Computed values

Compound  Symmetry  Case  Functional  Remark  Result
reaction Ir(CH2CHCHCH2)(Cp)* + O* → Ir(CH2CHCHCH)(Cp)* + OH* on Ir(100)  -  -  harmonic transition-state theory on rev-vdW-DF2  this method missed its lab check on barriers; the path may rise further; a lower path, on which other bonds change too, may exist; only an estimate, as no saddle converged  log10 k<sub>fwd</sub> (s⁻¹ per site, unit coverages) at 200 °C 6.3; log10 k<sub>fwd</sub> (s⁻¹ per site, unit coverages) at 300 °C 7.3; log10 k<sub>fwd</sub> (s⁻¹ per site, unit coverages) at 400 °C 8.0; log10(k<sub>rev</sub>/s⁻¹) at 300 °C, per site at unit coverages -24.7
uncovered (110) face of molybdenum  -  loss peak (mostly the umbrella of CH3 bonded to Si) in the infrared difference spectrum (after less before, reacting groups only, field normal to the surface, 20 cm-1 line width) of the step Cl* + SiMe3* → SiMe3Cl (earlier: SiMe3Cl dissociates at its bond to Cl), cell area 1.1 nm²  r²SCAN+rVV10  such values missed their lab check in r2SCAN+rVV10; the product may have lower forms  harmonic frequency ω 1240 cm⁻¹
hydroxylated monoclinic HfO2(-111), with 2.3 terminal OH and 2.3 bridging OH per nm²  -  band of the Si-O stretch of O bonded to Hf and Si (one mode per cell) at the reacting site after the step O-H* + SiH3(NSi2H6) → O-SiH3* + disilazane, 1.3 nm² cell  r²SCAN+rVV10  such values missed their lab check in r2SCAN+rVV10; the product may have lower forms  harmonic frequency ω 876 cm⁻¹; harmonic vibrational frequency upon H-to-D isotopic substitution 871 cm⁻¹
gas-phase ligand exchange Cu(hfac)(vtms) + BH3 → CuH(vtms) + BH2OC(CF3)(CHC(CF3)(O))  -  hfac: hexafluoroacetylacetonate, vtms: vinyltrimethylsilane, SiC5H12  PBE0-D3(BJ)//ωB97X-D3(BJ)  not checked against measurements  enthalpy change of the reaction at 298 K 19.1 kJ/mol
wurtzite AlN  P63mc  Zr on Al's site next to a vacancy of N, charge 0, spin 1, about Cs symmetry, nucleus: Al with 3 N at 1.90 to 1.92 Å, 2.93 Å from the atom with the most spin, mean of 2 alike  DD-PBE0 on HSE06 geometries  the isotropic part lacks core polarization  ²⁷Al isotropic hyperfine coupling constant 82.1 MHz; axial part b of the aluminum-27 hyperfine interaction (A∥ = A<sub>iso</sub> + 2b) 7.69 MHz
Ga-substituted wurtzite Zn<sub>0.67</sub>Mg<sub>0.33</sub>O (cation-site fraction 8.33%) with compensating cation vacancies (cation-site fraction 4.17%)  -  zero stress, one Zn<sub>26</sub>Mg<sub>16</sub>Ga<sub>4</sub>O<sub>48</sub> SQS supercell, coherent switching path through the planar layered-hexagonal structure  PBEsol  not checked against measurements  activation barrier for ferroelectric switching 30.1 meV per formula unit; ΔE between final and initial polarization states, E<sub>final</sub> − E<sub>initial</sub>, with dopants kept on their original sites 13.9 meV per formula unit
gaseous Si(SiMe3)Cl3  -  name: trichloro(trimethylsilyl)silane  G0W0@ωB97X-D3(BJ)//ωB97X-D3(BJ)  -  electron binding energy of occupied level 7, numbered downward from the highest with degenerate levels taken together 14.1 eV; electron binding energy of occupied level 8, numbered downward from the highest with degenerate levels taken together 14.5 eV; electron binding energy of occupied level 9, numbered downward from the highest with degenerate levels taken together 14.8 eV; electron binding energy of occupied level 10, numbered downward from the highest with degenerate levels taken together 16.0 eV; electron binding energy of occupied level 11, numbered downward from the highest with degenerate levels taken together 17.7 eV
wurtzite Zn<sub>0.67</sub>Mg<sub>0.33</sub>O(0001) thin-film capacitor with its top and bottom Au(111) electrodes shorted together  -  monodomain ferroelectric 8 cation layers thick, fcc Au strained to be commensurate with it, less abundant cation ordered into zigzag chains, sharp interfaces  r²SCAN+rVV10  this method missed its lab check; an electrode reconstructed; includes any change in the interface's bonding  change in electron Schottky barrier height on polarization reversal (P away from minus toward the electrode) 0.63 eV; λ<sub>eff</sub> 0.035 Å
A-type La<sub>2</sub>O<sub>3</sub>  -  defect pair of Al substituting for La and Hf substituting for La (AlLa–HfLa), charge -1, C1 symmetry, atom: the defect's Al, with 4 O, 1 Hf and 1 La as neighbours  r2SCAN  -  largest wavenumber from the one-atom partial Hessian (rest of the lattice frozen) 541 cm⁻¹; Einstein wavenumber along the intermediate principal axis (all other atoms fixed) 513 cm⁻¹; single-atom vibrational frequency in the softest direction with all other atoms frozen 432 cm⁻¹
amorphous In<sub>2</sub>O<sub>3</sub> (a-In<sub>2</sub>O<sub>3</sub>)  -  O atom (bonded to 3 In; 2.83 Å from the defect) at interstitial H (charge -1; as a hydroxyl; nearest metals In at 2.5 Å, In at 2.6 Å, In at 2.8 Å, In at 2.9 Å and In at 3.0 Å)  r2SCAN  such values missed their lab check; a learned potential made the glass; it may ionize in a larger cell; metals trap two of the electrons, and in HSE06 such forms are almost never as stable as charge +1; includes a lasting rearrangement of the glass  ¹⁷O NMR quadrupolar coupling parameter C_Q 3.80 MHz; electric field gradient asymmetry parameter 0.52
clean (-111) face of ZrO<sub>2</sub> in the monoclinic phase  -  Ti atom (in C9H21O3Ti; bonded to 3 O, and to 2 O of the surface) of reacted Ti(OiPr)4 (split into C9H21O3Ti (on O and Zr) and C3H7O (on Zr)), surface coverage 0.56 nm⁻²  r²SCAN+rVV10  other products may be lower  shortest Ti-O bond distance 1.79 Å; length of the longest titanium–oxygen bond 1.96 Å; length of the shortest bond from titanium to surface oxygen 1.84 Å; distance from Ti to the farthest surface O atom bonded to it 2.12 Å; z − z(top heavy atom of the adsorbate-free surface) 1.0 Å
Y,H-codoped polar orthorhombic ZrO<sub>2</sub> (Pca2₁) with Y on 6.25% of cation sites and H on 3.12% of anion sites  -  0 GPa, one Zr<sub>30</sub>Y<sub>2</sub>O<sub>62</sub>H<sub>2</sub> quasirandom supercell, spatially uniform +P to −P switching, cross-plane oxygen motion through Pbcm  PBEsol  not checked against measurements  activation barrier for ferroelectric switching 130.5 meV per formula unit; ΔE between final and initial polarization states, E<sub>final</sub> − E<sub>initial</sub>, with dopants kept on their original sites 0.0 meV per formula unit; half the switched polarization along c 65.5 μC/cm²